Computed values

When Mo2VReTe8 (space group Imm2) is calculated with r2SCAN+rVV10 (remark: doubtful: two programs disagree under rev-vdW-DF2), the harmonic mean of the directional hole effective masses is 1.840 mₑ.